Simulation summary

| Crystal | Symmetry | Case | Method | Remark | Result |
|---|---|---|---|---|---|
| SiC | F-43m | In on Si's site at the antiphase boundary on (110), after sliding sideways from the ideal structure, charge -1 | r2SCAN | - | distance from In to its nearest atom (on the site nearest the fault plane) 2.118 Å; distance from In to its nearest atom (far from the fault) 2.123 Å |
| one extra In atom in amorphous SiC:H containing 42% H | - | net charge +1, mean of per-cell minimum-energy sites | r2SCAN | this method missed its lab check; the glass is a bond-switching model | distance from In to its nearest atom 2.29 Å |
| an extra In atom in amorphous Si3N4 | - | charge +1, mean over cells' lowest sites | r2SCAN | this method missed its lab check; a learned potential made the glass; the guest binds to a flaw of the glass in some cells | distance from In to its nearest atom 2.30 Å |
| added In atom in a-Si:H (H content 10 at.%) | - | net charge +3, mean of per-cell minimum-energy sites | r2SCAN | this method missed its lab check; a learned potential made the glass; charge or spin leaves the guest in some cells | distance from In to its nearest atom 2.67 Å |